Computed values

Compound, Symmetry, Case, Functional, ¹³C hyperfine A-tensor eigenvalue closest to zero [MHz], Middle principal component of the carbon-13 HFC tensor (ordered by magnitude) [MHz], ¹³C hyperfine tensor eigenvalue with the largest absolute value [MHz], Core-polarization correction to the ¹³C Fermi-contact hyperfine coupling [MHz]
cubic diamond (carbon), -, "substitutional sodium (NaC), charge 0, spin 3/2, about Td symmetry, nucleus: C with 4 C at 1.48 to 1.55 Å, 1.48 Å from the atom with the most spin, mean of 12 alike", DFT-HSE06, -6.39, -7.59, -8.26, 0.59
BN, F-43m, "C on N's site next to a vacancy of N, charge -1, spin 1/2, about Cs symmetry, nucleus: C with 4 B at 1.56 to 1.59 Å, part of the defect, 3.86 Å from the atom with the most spin", DFT-HSE06, -2.00, -3.88, -4.08, -0.02
4H-carborundum, -, "carbon–chlorine complex (CSi–ClC), 4H polytype, charge 0, spin 1/2, on the hexagonal site of C and the quasi-cubic site of Si, about Cs symmetry, nucleus: C with 3 C at 1.60 to 1.61 Å, part of the defect, 4.25 Å from the atom with the most spin", DFT-HSE06, 2.53, 2.60, 3.02, 0.12